Simulation summary

a learned potential gives glassy 79SiO2·11MgO·10TiO2 a mass density of 2.317 g/cc, a number density n of 67.337 atoms/nm³ and a ⟨CN_cation⟩ of 4.107. r2SCAN+rVV10 predicts that glassy 66.7Al2O3·23.3MgO·10ZrO2 (remark: a learned potential made the glass) has a mass density of 3.29 g/cc. r2SCAN+rVV10 gives glassy 78ZnO·22SiO2 (remark: a learned potential made the glass) a mass density of 4.71 g/cc. r2SCAN+rVV10 gives glassy 42.3In2O3·54ZnO·3.6Ga2O3 (remark: a learned potential made the glass) a mass density of 6.501 g/cc, a Young's modulus of elasticity of 108.606 GPa, a ⟨CN_cation⟩ of 5.100, an avg. bond length of 2.101 Å and an energy of formation ΔEf of -1.715 eV atom⁻¹. r2SCAN+rVV10 predicts that glassy Si0.88Zr0.12O0.412N1.059 (remark: a learned potential made the glass) has a mass density of 3.260 g/cc, a Young's modulus of elasticity of 185.867 GPa, a ⟨CN_cation⟩ of 4.211, an avg. bond length of 1.790 Å and an energy of formation ΔEf of -1.589 eV atom⁻¹. r²SCAN predicts that melt-quenched amorphous Zr59Co41 (remark: a learned potential made the glass) has a mass density of 7.345 g/cc, a CN_avg of 12.267, an avg. bond length of 2.939 Å and an energy of formation ΔEf of -0.089 eV atom⁻¹. r2SCAN+rVV10 gives glassy 68.8HfO2·20.1ZrO2·5.8Y2O3·5.3TiO2 (remark: a learned potential made the glass) a mass density of 8.035 g/cc, a Young's modulus of elasticity of 141.213 GPa, a ⟨CN_cation⟩ of 6.498, an avg. bond length of 2.132 Å and an energy of formation ΔEf of -3.711 eV atom⁻¹. r2SCAN+rVV10 predicts that amorphous Hf52Zr31Si17 oxide (remark: a learned potential made the glass) has a mass density of 6.95 g/cc.